According to r²SCAN ΔSCF on r²SCAN+rVV10 geometries, an As atom (bonded to 3 H, and to Pt of the surface) of intact adsorbed AsH3 on bare Pt(111) (coverage 0.94 per nm²) (remark: its lab check passed, but had no case like this; its calibration, in a metal, may not carry over; at best metastable, as a reacted form is lower) has an As 3d5/2 BE (vs. E$_{F}$, one-point calibration to experiment) of 42.62 eV.
At the HSE06 ΔSCF on r²SCAN+rVV10 geometries level, a surface As atom (bonded to 3 Ga, and to F of the adsorbate; 0.4 Å below the adsorbate-free surface's top heavy atom) beside reacted XeF2 (split into Xe (with no bond to the surface), F (on Ga) and F (on As)) on bare GaAs(110) (coverage 0.74 per nm²) (remark: its lab check passed, but had no case like this; its calibration, in a metal, may not carry over; other products may be lower) shows a BE(As 3d5/2) relative to E$_{vac}$ of the surface prior to adsorption (single-line experimental calibration) of 47.13 eV.